[r²SCAN] TiNi2Pd (P4/mmm): energy of mixing ΔE_mix (reference states: TiPd3 and TiNi3, both in space group Pm-3m) = 37.57 meV/atom